Computed values

Compound & Symmetry & Case & Method & Result \\
\hline
NaMnP & No. 129 & - & hybrid DFT (HSE06) & calculated minimum vertical gap between the valence and conduction bands 2.11 eV \\
LuCu6O8Cl & Fm-3m & - & DFT (r2SCAN) & volume 11.9 Å³/atom \\
Tl3SbS4 & I-43m & - & HSEsol & net magnetization 0.00 μB/atom \\
LiRuZnSn & No. 216 & - & DFT (r2SCAN) & volumetric mass density 8.02 g/cm3; decomposition energy (negative if stable) 54 meV atom⁻¹; atomisation energy per atom 3.35 eV atom⁻¹; density of states at the Fermi level 0.45 per eV per atom \\
La$_{4}$Fe$_{3}$O$_{12}$ & No. 5 & transition: Curie & r2SCAN+U fit to orders, Monte Carlo & Curie temperature from exchange parameters fitted to energies of magnetic configurations 66 K \\
ScSbO$_{4}$ & No. 82 & - & hybrid DFT (HSE06) & enthalpy of formation -2.13 eV atom⁻¹ \\
BaPdZrSe$_{3}$ & No. 63 & - & optB86b-vdW & net magnetization 0.00 μB/atom \\
MnTcO3 & Pnma & - & PBEsol+DMFT at 600 K & relative spectral weight of the magnetic ions at the poorer edge of that gap 70 % \\